DFT results

Formula  Symmetry  Theory  E_f [eV atom⁻¹]
Y8N7  Fm-3m  r2SCAN+rVV10  -1.88
Cs2PtF4  P4/mmm  r2SCAN+rVV10  -2.34
NdCoC2  Amm2  r²SCAN  -0.29
RbAcTiO4  P212121  r²SCAN  -3.23